Simulation summary

DD-PBE0 on HSE06 geometries gives an Y-for-Zr substitution adjacent to a F-for-O substitution (Y(Zr)–F(O)) in m-ZrO2 (charge -1, spin 1/2, on the O site with 3 Zr at a mean 2.09 Å, about C1 symmetry, nucleus: Zr with 7 O at 2.05 to 2.29 Å, 5.71 Å from the atom with the most spin) (remark: not checked against measurements) a CQ(⁹¹Zr) of -24.9 MHz.
DD-PBE0 on HSE06 geometries gives a Sr-for-Hf substitution adjacent to a Si-for-Hf substitution (Sr(Hf)–Si(Hf)) in ordered Hf0.5Zr0.5O2 in Pc (polar orthorhombic phase, Hf and Zr in alternate (001) planes, charge -1, spin 1/2, about C1 symmetry, nucleus: Zr with 7 O at 2.06 to 2.34 Å, 2.15 Å from the atom with the most spin) (remark: this charge is never the stable one) a CQ(⁹¹Zr) of 33.9 MHz and a local spin population from Voronoi analysis of 0.004 electrons.
DD-PBE0 on HSE06 geometries predicts that a La-for-Zr substitution (La(Zr)) in tetragonal ZrSiO4 in I4_1/amd (charge +1, spin 1, about C1 symmetry, nucleus: Zr with 8 O at 2.05 to 2.31 Å, 2.11 Å from the atom with the most spin) (remark: the defect's images may have set the spin's place) has a CQ(⁹¹Zr) of -26.3 MHz and a local spin population from Voronoi analysis of -0.014 electrons.